First-principles data

3C-carborundum [F-43m, no. 216], substitutional vanadium on the Si site, 3C polytype, charge -1, spin 1, about Td symmetry, nucleus: V with 4 C at 2.02 Å, part of the defect and with the most spin; DD-PBE0 on HSE06 geometries (remark: transition-metal guests' couplings missed their lab check; the orbital term is left out, and may be large); isotropic ⁵¹V hyperfine coupling constant: -65.5 MHz; ⁵¹V anisotropic hyperfine coupling constant b (A∥ = A_iso + 2b): 0.00 MHz